Simulation summary

[GGA-PBEsol] Cs3MoO3F3 in R3, rhombohedral: me* = 2.93 m_0
[HSE06+D3(BJ)] CI3F in Pnma, orthorhombic (remark: doubtful): me* = 1.85 m_0
[LDA+SOC] xenon in Fm-3m, cubic (remark: doubtful: the result may owe much to the strain of another method's geometry): me* = 0.44 m_0
[r²SCAN] BeMg2SSe2 in Imm2, orthorhombic (remark: doubtful): me* = 0.44 m_0
[r²SCAN] Ge3Si7 in Cm, monoclinic (remark: doubtful): me* = 0.26 m_0
[rVV10] C2H8FN4O4P in Cc, monoclinic, uniaxial [001] strain of -0.5% (remark: doubtful): me* = 3.37 m_0
[LDA] silicon diselenide in I-42d, tetragonal, under 6 GPa pressure: me* = 0.36 m_0
[r²SCAN] Rb2HCl in P4/mmm, tetragonal: me* = 0.58 m_0